Simulation summary

uncovered (0001) surface of the hexagonal phase of La2O3, ordered monolayer of the carboxylic acid C19H38O2 (R-COOH → RCOO* + H*, R = octadecyl, H* on a surface anion), 2.99 molecules per nm², 2 per cell by optB88-vdW on rev-vdW-DF2 geometries (remark: not checked against measurements; includes a rearrangement of the surface) -> reaction energy per molecule (from the uncoated surface and the gas, negative if favourable) -3.99 eV
monoclinic hafnium oxide (P21/c), substitutional Zr impurity at the Hf site complexed with the N interstitial, charge +1 by r²SCAN (remark: such values missed their lab check) -> initial-state O 1s binding-energy shift from the perfect crystal (one atom 3.1 Å from the defect's centre, the 2nd highest in value of 3 sorts there) 0.22 eV, initial-state O 1s binding-energy shift from the perfect crystal (one atom 3.1 Å from the defect's centre, the highest in value of 3 sorts there) 0.29 eV, initial-state O 1s binding-energy shift from the perfect crystal (one atom 3.5 Å from the defect's centre) 0.28 eV, initial-state O 1s binding-energy shift from the perfect crystal (one atom 3.7 Å from the defect's centre) 0.10 eV, initial-state O 1s binding-energy shift from the perfect crystal (one atom 5.3 Å from the defect's centre) 0.36 eV